W2HfS3Se3, sheet, +1.5% in-plane biaxial strain by GGA-PBEsol → energy relative to the unstrained cell 6.174 meV/atom, mean in-plane stress, positive in tension 2.019 N/m
La3Al3N2O6 (space group Cm), +1.5% uniaxial strain along [010] by MACE-MPA-0 (machine-learned potential) → energy relative to the unstrained cell 1.613 meV/atom, uniaxial stress, positive in tension 2.269 GPa
trigonal ordered GaAs0.5Sb0.5 (space group P3m1), biaxially strained by +3% in the (0001) plane by r2SCANh (remark: doubtful: it includes the strain energy of another functional's geometry) → energy relative to the unstrained cell 35.35 meV/atom
tetragonal FeAl3Co4 (space group P4/mmm), biaxially strained by +1% in the (100) plane by MACE-MPA-0 (machine-learned potential) → energy relative to the unstrained cell 2.112 meV/atom, mean in-plane stress, positive in tension 2.889 GPa